Computed values

When Ce3InS6 (cerium indium sulfide) (P21212, #18) is calculated with r2SCAN, the electron DOS mass mde is 0.77 m_0, the effective DOS Nc (T = 300 K) is 1.7e+19 per cm³, the E(next same-spin CB) − E(lowest CB) is 0.00 eV, the energy distance to the bottom of the conduction band of opposite spin is 0.05 eV, the hole eff. mass is 39 m_0 and the hole DOS mass mdh is 14 m_0.
When CsAmCl6 (cesium americium chloride) (R-3m, #166) is calculated with r2SCAN+rVV10, the electron DOS mass mde is 6.0 m_0, the effective DOS Nc (T = 300 K) is 3.7e+20 per cm³, the E(next same-spin CB) − E(lowest CB) is 0.05 eV, the hole eff. mass is 4.1 m_0, the hole DOS mass mdh is 8.1 m_0 and the effective density of states in the valence band at room temperature is 5.8e+20 per cm³.
When Sm2O3 (samarium oxide) (Ia-3, #206) is calculated with r2SCAN, the electron DOS mass mde is 0.53 m_0, the effective DOS Nc (T = 300 K) is 9.8e+18 per cm³, the CB1–CB2 separation is 0.50 eV, the hole eff. mass is 5.5 m_0, the hole DOS mass mdh is 13 m_0 and the effective density of states in the valence band at room temperature is 1.2e+21 per cm³.
When RbCa2PuCl8 (rubidium calcium plutonium chloride) (P2/m, #10) is calculated with r2SCAN+rVV10, the electron DOS mass mde is 11 m_0, the effective DOS Nc (T = 300 K) is 9.2e+20 per cm³, the E(next same-spin CB) − E(lowest CB) is 0.00 eV, the energy distance to the bottom of the conduction band of opposite spin is 1.61 eV, the hole DOS mass mdh is 15 m_0 and the effective density of states in the valence band at room temperature is 1.5e+21 per cm³.
When NaCa2CrCl8 (sodium calcium chromium chloride) (P2/m, #10) is calculated with r2SCAN+U+rVV10, the electron DOS mass mde is 9.5 m_0, the effective DOS Nc (T = 300 K) is 7.4e+20 per cm³, the E(next same-spin CB) − E(lowest CB) is 0.19 eV, the hole eff. mass is 11 m_0, the hole DOS mass mdh is 10 m_0 and the effective density of states in the valence band at room temperature is 8.3e+20 per cm³.
When CaSn4Se5 (calcium tin selenide) (Immm, #71) is calculated with r2SCAN+rVV10, the electron DOS mass mde is 0.36 m_0, the effective DOS Nc (T = 300 K) is 5.4e+18 per cm³, the CB1–CB2 separation is 0.33 eV, the hole eff. mass is 0.11 m_0, the hole DOS mass mdh is 0.18 m_0 and the effective density of states in the valence band at room temperature is 2e+18 per cm³.
We ran r2SCAN on RbPuV2O8 (rubidium plutonium vanadium oxide) (C2/m, #12) and found that its electron DOS mass mde is 23 m_0, its effective DOS Nc (T = 300 K) is 2.7e+21 per cm³, its E(next same-spin CB) − E(lowest CB) is 0.06 eV, its energy distance to the bottom of the conduction band of opposite spin is 0.40 eV, its hole eff. mass is 3.1 m_0 and its hole DOS mass mdh is 3.5 m_0.
When Tl3CePu2S6 (thallium cerium plutonium sulfide) (C2/m, #12) is calculated with r2SCAN+rVV10, the electron DOS mass mde is 4.7 m_0, the effective DOS Nc (T = 300 K) is 2.5e+20 per cm³, the E(next same-spin CB) − E(lowest CB) is 0.00 eV, the energy distance to the bottom of the conduction band of opposite spin is 0.95 eV, the hole DOS mass mdh is 16 m_0 and the effective density of states in the valence band at room temperature is 1.6e+21 per cm³.
We ran r2SCAN+rVV10 on VSbSe3 (Pnma, #62) and found that its electron DOS mass mde is 1.3 m_0, its effective DOS Nc (T = 300 K) is 3.6e+19 per cm³, its E(next same-spin CB) − E(lowest CB) is 0.00 eV, its energy distance to the bottom of the conduction band of opposite spin is 0.34 eV, its hole eff. mass is 1.0 m_0 and its hole DOS mass mdh is 0.62 m_0.
We ran r2SCAN+U on MnCr3(PO4)4 (Pm) and found that its electron DOS mass mde is 3.9 m_0, its effective DOS Nc (T = 300 K) is 1.9e+20 per cm³, its E(next same-spin CB) − E(lowest CB) is 1.34 eV, its energy distance to the bottom of the conduction band of opposite spin is 1.25 eV, its hole eff. mass is 3.3 m_0 and its hole DOS mass mdh is 2.3 m_0.
When NiRhF4 (nickel rhodium fluoride) (P-1, #2) is calculated with r2SCAN+U, the electron DOS mass mde is 4.0 m_0, the effective DOS Nc (T = 300 K) is 2e+20 per cm³, the E(next same-spin CB) − E(lowest CB) is 0.00 eV, the hole eff. mass is 34 m_0, the hole DOS mass mdh is 21 m_0 and the effective density of states in the valence band at room temperature is 2.4e+21 per cm³.
When CsSb4O6I (P6/mmm) is calculated with r2SCAN+rVV10, the electron DOS mass mde is 1.1 m_0, the effective DOS Nc (T = 300 K) is 2.9e+19 per cm³, the CB1–CB2 separation is 0.00 eV, the hole eff. mass is 0.86 m_0, the hole DOS mass mdh is 2.5 m_0 and the effective density of states in the valence band at room temperature is 9.8e+19 per cm³.